Simulation summary

gas-phase dissociation GaMe(AsH3)⁻ → Ga(AsH3)⁻ + CH3 by ωB97M-V//ωB97X-D3(BJ) (remark: not checked against measurements; more diffuse functions might bind the anion more; the ion is at best metastable) => energy of dissociation at 0 K 2.27 eV
gas-phase cleavage of Mo(C₆H₆)(CO)₃⁺ into Mo(C₆H₆)(CO)₂ and CO with charge retention on CO by ωB97M-V//ωB97X-D3(BJ) (remark: not checked against measurements) => energy of dissociation at 0 K 9.30 eV
the gas-phase dissociation AlCl(SH)⁺ → AlCl + SH⁺ by ωB97M-V//ωB97X-D3(BJ) (remark: not checked against measurements) => energy of dissociation at 0 K 4.86 eV
gas-phase dissociation MgH(iPr)⁺ → Mg(iPr) + H⁺ by ωB97M-V//ωB97X-D3(BJ) (remark: not checked against measurements) => energy of dissociation at 0 K 8.86 eV
gas-phase dissociation Nb(NtBu)(NEt2)⁺ (rearranged) → Nb(NtBu)⁺ + NEt2 by ωB97M-V//ωB97X-D3(BJ) (remark: not checked against measurements) => energy of dissociation at 0 K 4.24 eV
ReO₂F⁺ → O⁺ + ReOF in the gas phase by ωB97M-V//ωB97X-D3(BJ) (remark: not checked against measurements) => energy of dissociation at 0 K 10.21 eV
NbCl₂⁺ → Cl⁺ + NbCl in the gas phase by ωB97M-V//ωB97X-D3(BJ) (remark: not checked against measurements) => energy of dissociation at 0 K 9.97 eV
gas-phase dissociation NEtMe⁺ (rearranged) → CH3NCHCH3 + H⁺, parent molecule: ethylmethylaminyl radical by ωB97M-V//ωB97X-D3(BJ) (remark: not checked against measurements) => energy of dissociation at 0 K 9.52 eV